DFT results

r2SCAN+rVV10 predicts that AlMe2Cl adsorbed on amorphous SiO2 with 4.1 F per nm² (coverage 0.69 per nm², reacted: split into AlCH3Cl (on O) and CH3 (on Si), 1 Al-C bond opened) (remark: not checked against measurements; one small patch, and a learned potential made the glass; counts from the monomer, though the vapour can be largely dimers; the surface is metastable, as it has a lower form; other products may be lower) has a reactive adsorption energy from the gas (negative if exothermic) of -2.08 eV. vdW-DF2 predicts that HCl adsorbed on bare Mo(110) (coverage 0.89 per nm², reacted: split into Cl (on Mo) and H (on Mo), 1 Cl-H bond opened) (remark: the same calculation in r2SCAN+rVV10 missed its lab check; other products may be lower) has a reactive adsorption energy from the gas (negative if exothermic) of -2.43 eV. r2SCAN+rVV10 predicts that GaMe3 adsorbed on fluorinated bixbyite In2O3(111), with 3.4 bridging F per nm² (coverage 0.56 per nm², reacted: split into GaC2H6 (on O) and CH3 (on O), 1 Ga-C bond opened) (remark: not checked against measurements; electrons probably enter the slab's conduction band, so it's sensitive to the cell and method; other products may be lower) has a reactive adsorption energy from the gas (negative if exothermic) of -1.44 eV. rev-vdW-DF2//r2SCAN+rVV10 predicts that HCOOH adsorbed on Si(100)-(2×1), with one Cl on each dimer atom (coverage 0.85 per nm², reacted: 1 of its O on 1 Si, its C on 1 Si, inserted into a surface bond, and in the surface 1 Si-Si bond opened) (remark: not checked against measurements; other products may be lower) has a reactive adsorption energy from the gas (negative if exothermic) of -0.13 eV. r2SCAN+rVV10 gives Hf(NEtMe)4 adsorbed on amorphous Al2O3 with 7.2 OH per nm² (coverage 0.45 per nm², reacted: HfC12H33N4 (with H from the surface, on O)) (remark: not checked against measurements; one small patch, and a learned potential made the glass; the surface is metastable, as it has a lower form; other products may be lower) a reactive adsorption energy from the gas (negative if exothermic) of -2.56 eV. rev-vdW-DF2 gives thiophene adsorbed on bare W(110) (coverage 0.88 per nm², reacted: split into C4H4 (on W) and S (on W), 2 S-C bonds opened) (remark: the same calculation in r2SCAN+rVV10 missed its lab check; other products may be lower) a reactive adsorption energy from the gas (negative if exothermic) of -5.34 eV. ωB97M-V//r2SCAN+rVV10 gives atomic N adsorbed on chlorinated monoclinic HfO2(-111), with 2.3 terminal Cl and 6.9 bridging Cl per nm² (coverage 0.76 per nm², reacted: NCl (with Cl from the surface, on Hf)) (remark: not checked against measurements; other products may be lower) a reactive adsorption energy from the gas (negative if exothermic) of -1.59 eV. RPBE-D3//r2SCAN+rVV10 gives SiI4 adsorbed on the clean, buckled-dimer Ge(100)-p(2×2) surface (coverage 0.78 per nm², reacted: split into SiI2 (on Ge) and 2 × I (on Ge), 2 I-Si bonds opened) (remark: the same calculation in r2SCAN+rVV10 missed its lab check; other products may be lower) a reactive adsorption energy from the gas (negative if exothermic) of -2.56 eV.